First-principles data

At the r2SCAN level, the (100) surface plane of LaAuAl (#44) (slab thickness = 4.6 Å) shows a work function of 3.37 eV. According to MS1, V<sub>Mo</sub><sup>×</sup> in D022 MoNi<sub>3</sub> (in the molybdenum-rich limit, using a cell of 36 atoms) (remark: doubtful: it includes the strain energy of another functional's geometry) has a defect formation energy of 1.77 eV. At the r2SCAN level, Na<sub>5</sub>PuO<sub>6</sub> (#12) shows a largest spin moment on one atom of 1.451 μB. At the r2SCAN level, YNiIn (#189) shows a volume of 20.0 Å³/atom. According to r²SCAN+SOC, Mo<sub>Zr</sub><sup>×</sup> (site 2 of 2) in Zr<sub>3</sub>Nb<sub>2</sub>MoN<sub>6</sub> (#187) (vs. pure elements, 48 atoms/cell) (remark: doubtful: it includes the strain energy of another functional's geometry) has a defect formation energy of 2.29 eV. According to r2SCAN, the (10-10) surface of TiPd7Cu4 (P-3m1) (7.4 Å film) has a surface energy of 1.63 J/m2. According to r2SCAN, the (11-20) surface of Ti2CSb (R-3m) (8.0 Å film) has a mean distance to the nearest neighbour of 2.285 Å, a distance between the film's outermost nuclei of 7.177 Å and a shortest distance between two atoms of 2.025 Å. According to HSE06, TiNbAl4 (Pm) has a density of states within about 0.4 eV of the Fermi level of 0.304 states/eV per atom.